Computed values

Task: estimate the r2SCAN result for the (11-20) YCuZnAs2 surface [#156] (YCuZnAs2-terminated, with YCuZnAs2 beneath, from the bulk band edges).
Answer: valence band maximum below the vacuum level 3.81 eV

Task: estimate the r2SCAN result for the (001) NaCuZr2F11 surface [#2] (terminated by a half layer of Na, with F beneath).
Answer: theoretical surface band gap 1.57 eV

Q: What does r²SCAN with HSE06 band edges give for interstitial indium in InTa(PO4)2(SO4) [#9] (remark: further charges may be stable)?
A: The ZPL (e⁻ capture at q = +3) is 3.32 eV, the reorganization energy for electron capture by the q = +3 defect is 2.00 eV, the average phonon energy for electron capture in charge state +3 is 43 meV, the classical barrier for electron capture by multiphonon emission at a center of charge +3 is 0.22 eV, the peak emission energy E_em for electron capture at charge +3 (if radiative) is 1.32 eV and the spectral width of the emission at room temperature (e⁻ capture, initial q = +3) is 0.84 eV.

Task: estimate the HSE06 result for interstitial tellurium in Bi6TeO12 [#148].
Answer: (+6/+4) level relative to the valence band maximum 1.48 eV, (+6/+4) level's depth below the conduction band minimum 2.05 eV, (+4/+2) level relative to the valence band maximum 1.61 eV and (+4/+2) level's depth below the conduction band minimum 1.92 eV

Task: estimate the r²SCAN+U result for a statistically disordered mixed crystal of Ta2V0.667Mg0.333O6 [#136].
Answer: mean absolute spin magnetic moment within V atomic spheres 2.14 μ_B

Task: estimate the r2SCAN result for a neutral strontium-site vacancy in SrMg2Ag [#63] (Sr-rich).
Answer: formation energy without structural relaxation 2.21 eV and ΔM_tot 0.0 μ_B

Task: estimate the r2SCAN result for the (110) melilite-type Ba2ZnGe2OS6 surface (terminated by a half layer of Zn, with 2 S beneath, from the bulk band edges).
Answer: conduction band minimum below the vacuum level 3.34 eV

Task: estimate the r²SCAN+rVV10 with HSE06 band edges result for an iron-for-zinc substitution in ZnAlSbTe [#160] (in the growth that favours it most).
Answer: defect formation energy ΔH_D,q (q = +1, E_F = E_V) 0.93 eV, defect formation energy ΔH_D,q (q = 0, E_F = E_V) 1.02 eV, defect formation energy ΔH_D,q (q = -1, E_F = E_V) 2.18 eV and defect formation energy ΔH_D,q (q = -2, E_F = E_V) 4.77 eV

Task: estimate the r2SCAN result for a neutral sulfur-site vacancy in TiNb3S6 [#182] (S-rich).
Answer: formation energy E_f 3.99 eV

Q: What does r²SCAN+rVV10 with HSE06 band edges give for a potassium-for-cesium substitution in CsOH·3H2O [#14]?
A: The ZPL (e⁻ capture at q = +1) is 4.61 eV, the reorganization energy for electron capture by the q = +1 defect is 2.12 eV, the average phonon energy for electron capture in charge state +1 is 137 meV, the classical barrier for electron capture by multiphonon emission at a center of charge +1 is 0.73 eV, the peak emission energy E_em for electron capture at charge +1 (if radiative) is 2.49 eV and the spectral width of the emission at room temperature (e⁻ capture, initial q = +1) is 1.28 eV.

Q: What does r²SCAN+rVV10 give for Pd3IrSe8 [#166]?
A: The work function of the layer is 5.70 eV, the net magnetisation M of the isolated layer is 0.99 μB per formula unit, the monolayer thickness between outermost atomic centers is 2.71 Å, the monolayer strain on release from the crystal is -1.3 %, the interlayer spacing in the crystal is 5.50 Å and the shortest interlayer contact is 3.56 Å.

Task: estimate the r²SCAN+rVV10 with HSE06 band edges result for a tin-for-bismuth substitution in BiSb7Te12 [#12] (in the growth that favours it most).
Answer: defect formation energy at mid-gap -0.23 eV